With r²SCAN on r²SCAN+rVV10 geometries, we obtain for reacted InI3 (split into In (on Cu) and 3 × I (on Cu)) on pristine Cu(111) (surface coverage 1.14 nm⁻²) (remark: other products may be lower) a work function with the adsorbate present of 4.47 eV. With LAK with a full core hole on r²SCAN geometries, we obtain for an O atom (of a hydroxyl; neighbours In at 2.19 Å (which has 6 O), In at 2.34 Å (6 O), In at 2.49 Å (6 O); H at 0.979 Å; 0.98 Å from the defect) at interstitial H (charge +1; as a hydroxyl; nearest metals In at 2.5 Å, In at 2.7 Å, In at 2.7 Å, In at 2.8 Å and In at 2.9 Å) in amorphous In-Ga oxide (In:Ga = 2:1) (remark: such values missed their lab check; a learned potential made the glass) an O K-edge XAS onset shift vs. the same atom in the defect-free structure of 2.38 eV and a defect-induced shift of the same atom's O K-edge absorption centroid of 1.07 eV. With rev-vdW-DF2//r²SCAN+rVV10, we obtain for dicobalt hexacarbonyl tert-butylacetylene adsorbed on fluorinated rutile TiO2(110), with 5.2 terminal F and 5.2 bridging F per nm² (molecular adsorption, coverage 0.65 nm⁻²) (remark: not checked against measurements; its spin isn't that in which it was relaxed; the gap nearly closes, so it's sensitive to the cell and method; depends on the slab's thickness; the surface is metastable, as it has a lower form) an adsorption energy E_ads (negative = exothermic) of -0.81 eV. With transition-state theory on HSE06-D3(BJ)//r²SCAN+rVV10, we obtain for the reaction Si3H8(g) → SiH(SiH3)2* + H* (dissociative adsorption; SiH(SiH3)2 goes to the Ge rest atom and H to the Ge adatom) at an adatom and the nearest rest atom (bare Ge and bare Ge) on clean germanium (111) surface with a 2×2 array of adatoms (1.66 nm² slab cell) (remark: r2SCAN+rVV10 missed its lab check on barriers) a log10(k/s⁻¹) from the adsorbed state at 300 °C of 6.3, a log10(k/s⁻¹) from the adsorbed state at 400 °C of 7.2 and a log10(k/s⁻¹) from the adsorbed state at 500 °C of 7.8. With r2SCAN, we obtain for an O atom (of a hydroxyl; neighbours Ga at 1.98 Å (which has 4 O), In at 2.17 Å (6 O); H at 0.978 Å; 0.98 Å from the defect) at interstitial H (charge -1; as a hydroxyl; nearest metals Ga at 2.4 Å, In at 2.5 Å, In at 2.8 Å, In at 3.0 Å and In at 3.6 Å) in amorphous In-Ga-Zn oxide (In:Ga:Zn = 3:2:1) (remark: such values missed their lab check; a learned potential made the glass; it may ionize in a larger cell; metals trap two of the electrons, and in HSE06 such forms are almost never as stable as charge +1; the sign means little, as η is near 1) a ¹⁷O C_Q of 6.01 MHz and a quadrupolar asymmetry parameter η_Q of 0.88. With r2SCAN, we obtain for Zn replacing Hf near the interface of an amorphous HfO2 layer on amorphous InGaZnO4 (0.5 Å deep in the a-HfO2 layer measured from interface 2, bonded to 8 O) (remark: one site in one model; involves a charge at which the stack's own anions bond to each other; not converged with the cell's size; the same calculation in HSE06 missed its lab check) an effective correlation energy U for defect charge q = -1 of 0.20 eV. With HSE06, we obtain for yttrium-site copper (Cu(Y)) in C-type yttrium oxide (charge +2, spin 1, on the Y site with 6 O at a mean 2.28 Å, about C1 symmetry, nucleus: O with 4 Y at 2.18 to 2.39 Å, 2.76 Å from the atom with the most spin) (remark: a lower, rearranged state exists) a ¹⁷O hyperfine coupling (A_xx + A_yy + A_zz)/3 of -8.44 MHz, a ¹⁷O anisotropic hfi parameter (A∥ − a)/2 of -7.18 MHz, a ¹⁷O quadrupolar coupling constant C_Q of -1.31 MHz, an electric field gradient asymmetry parameter of 0.76, a local spin population from Voronoi analysis of 0.094 electrons and a site-projected net spin of s character (PAW sphere) of 0.003 electrons. Calculations on dissociation of adsorbed Zr(C2H5)I3 into Zr(C2H4)I3* and H* on Al-terminated ZrAl3(110) (D0₂₃ structure) with harmonic transition-state theory on RPBE//rev-vdW-DF2 (remark: the barrier may be too low, as DFT didn't follow the whole path) yield a log10(k_f/s⁻¹) at 200 °C of 7.6, a log10(k_f/s⁻¹) at 300 °C of 8.6, a log10(k_f/s⁻¹) at 400 °C of 9.3 and a log10 of the site-normalized backward rate constant in s⁻¹ at unit coverages, 300 °C of 8.3. Calculations on a free-standing (010) film of 6 cation layers cut from monoclinic (P21/c) Hf0.5Zr0.5O2 (Hf and Zr in alternate planes, with 2 × (O replaced by 2 F) on each face per 27 Å² cell) with PBEsol on r²SCAN+rVV10 geometries (remark: not checked against measurements) yield a magnitude of the vacuum potential step across the slab of 0.74 eV. Calculations on monolayer CuInP2Se6 in the CuInP2S6 structure (polar mode amplitude set to zero at the polar-phase cell parameters, biaxial strain +1%) with r2SCAN (remark: not checked against measurements) yield an energy difference ΔE vs. the polar structure of 195.37 meV per 10-atom cell. With HSE06, we obtain for a gold–chromium defect pair (Au(Si)–Cr(i)) in c-silicon (charge -1, spin 2, about Cs symmetry, nucleus: Si with 4 Si at 2.32 to 2.44 Å and 1 Cr at 2.49 Å, 2.49 Å from the atom with the most spin, mean of 2 alike) (remark: sensitive to the k-mesh) a local spin population from Voronoi analysis of 0.094 electrons, a site-projected net spin of s character (PAW sphere) of -0.004 electrons, a p contribution to the site's PAW-sphere spin magnetisation of 0.017 electrons and an integrated d spin density inside the atomic PAW sphere of 0.009 electrons. Calculations on the surface reaction SiH(CH3)3_ads → SiH(CH3)2_ads + CH3_ads on Ru(0001) with a F precoverage of 11.8 × 10¹⁴ atoms/cm² (simulation cell of 1.02 nm² in the surface plane) with optB88-vdW//rev-vdW-DF2 (remark: the same calculation in rev-vdW-DF2 missed its lab check on clean surfaces' barriers; only an estimate, as no saddle converged; the clean surface's value is doubtful) yield an E_TS(covered) − E_TS(clean), both relative to the gas phase of 0.47 eV. Calculations on Si2Cl6 adsorbed on the Co/Si-terminated (100) surface of CoSi at an acetylacetonate precoverage of 2.6 nm⁻² (1.56 nm² cell, acac: acetylacetonate) with optB88-vdW//rev-vdW-DF2 (remark: the same calculation in rev-vdW-DF2 missed its lab check on clean surfaces; an adsorbed state may be short-lived; the clean surface's cell may differ in width; it binds differently on the clean surface) yield an adsorption energy penalty vs. the clean surface (positive = weaker binding) of 1.01 eV. With RPBE//rev-vdW-DF2, we obtain for SiI2N(C(CH3)(NCH3))(CH3)* → Me-amd* + SiI2* on the Co/Si-terminated CoSi2(110) surface (Me-amd: N,N'-dimethylacetamidinate) a reaction barrier measured from the adsorbed reactant of 0.49 eV. Calculations on an O atom (bonded to H and C, and to Ga of the surface; donating an H bond to O) of intact adsorbed MeOH on clean β-Ga2O3(010) surface (surface coverage 0.73 nm⁻²) with HSE06 ΔSCF on r²SCAN+rVV10 geometries (remark: not checked against measurements; the surface is metastable, as it has a lower form) yield an O 1s core-level shift relative to O bonded to H and C in gas-phase methanol of -0.09 eV. With rev-vdW-DF2, we obtain for the reaction Rh(EtCp)(chd)* + H* → Rh(chd)* + EtCpH* on Rh(100) (EtCpH: 1-ethylcyclopentadiene, chd: 1,3-cyclohexadiene) (remark: this method puts whole depositions too far uphill) a reaction energy with each species adsorbed separately of -2.09 eV. Calculations on ZrO2 in space group Pca2₁ (No. 29) (in-plane lattice fixed to the polar phase's (101) plane at 0% biaxial strain, most stable orientation of this phase) with r²SCAN+rVV10 yield an ECN of Zr of 6.8, a mean interatomic distance from Zr to its bonded neighbors of 2.147 Å, an ECN of O of 3.4 and a mean interatomic distance from O to its bonded neighbors of 2.145 Å. With r2SCAN, we obtain for O diffusion along the coincidence interface of Ru(0001) with Ta-terminated WC-type TaN(0001) (16:13 heterointerface supercell, azimuthal angle 13.9°, misfit strain of 2.2% and 2.2% accommodated in TaN) (remark: this method missed its lab check; an idealized interface) a segregation energy relative to the most stable site in bulk Ru (negative = favourable) of -3.89 eV. Calculations on a bilayer of SnSSe (Se-Sn-S from the bottom) on HfSe2 in AbC AbC stacking (sites lettered from the bottom, anions in capitals, strained to a common lattice) with rev-vdW-DF2 (remark: not checked against measurements) yield an E_VBM − E_vac (top side) of -6.075 eV and a conduction-band minimum (CBM) measured from the upper-surface vacuum level of -5.705 eV. With HSE06 + transition-state theory with r²SCAN prefactors, we obtain for amorphous indium gallium oxide (In:Ga = 1:5 in atomic ratio) with interstitial hydrogen (number of atoms: 180, sample index: 1) (remark: a learned potential made the glass; the activation energy is too high, to judge by measurements) a common logarithm of the pre-exponential diffusion constant D₀ in cm² s⁻¹, charge state +1, 100 to 400 °C of -1.5. With rev-vdW-DF2//r²SCAN+rVV10, we obtain for the etch step (*O)SiF3 + HF(g) → *OH + SiF4(g) (HF breaking the last Si-O back bond, with a neighbouring group of the surface as the proton's relay; once the site has reacted with 2 HF) on α-quartz SiO2(10-10) with 7.6 vicinal silanols per nm² (1.31 nm² cell) (remark: not checked against measurements; a better way to the gas may need less; other bonds change too) a desorption energy E_des of the volatile product of 0.26 eV. With r2SCAN, we obtain for a Zn atom (bonded to 4 O and 1 H; to 4 O without the defect; 1.76 Å from the defect) at an O vacancy with one H 2.3 Å away (charge -1; as H on metal; the missing O was bonded to 2 Ga and 1 Zn; the metals nearest to the vacant site are Ga at 1.6 Å, Ga at 1.8 Å, Zn at 2.5 Å, Zn at 2.9 Å and Zn at 3.3 Å) in gallium zinc oxide (amorphous, 1 Ga per 5 Zn) (remark: not checked against measurements; a learned potential made the glass; metals trap two of the electrons, and in HSE06 such forms are almost never as stable as charge +1; without the cell's charged background, about 0.2 eV higher per unit of positive charge; with the core hole its sign may differ) a Zn 1s XPS binding energy shift (initial-state approximation) referenced to the mean of all Zn sites in the defect-free film of 0.06 eV and a Zn 1s BE shift (initial state only, same atom, defective minus pristine) of 0.17 eV. Calculations on an O atom (bonded to 4 Zn; 3.59 Å from the defect) at an O vacancy holding one H (charge +1; as H on metal; the missing O was bonded to 1 In and 3 Zn; nearest metals Zn at 2.0 Å, Zn at 2.2 Å, In at 2.6 Å, Zn at 2.7 Å and Zn at 3.2 Å) in amorphous In-Zn oxide (In:Zn = 1:5) with LAK on r²SCAN geometries (remark: such values missed their lab check; a learned potential made the glass; the sign means little, as η is near 1) yield a ¹⁷O C_Q of -1.40 MHz. Calculations on a Ga atom (bonded to 4 O; 3.51 Å from the defect) at an O vacancy (charge +2; the missing O was bonded to 1 Ga and 3 Zn; nearest metals Zn at 2.1 Å, Zn at 2.3 Å, Ga at 2.9 Å, Zn at 2.9 Å and Zn at 3.4 Å) in non-crystalline In–Ga–Zn oxide with [In]:[Ga]:[Zn] = 1:1:2 with HSE06 on r²SCAN geometries (remark: such values missed their lab check; a learned potential made the glass) yield a ⁷¹Ga quadrupolar coupling constant C_Q of 8.4 MHz.